Calculations on Ta3Ru (space group P4/mmm) with PBEsol yield an E_f of -0.3 eV/atom.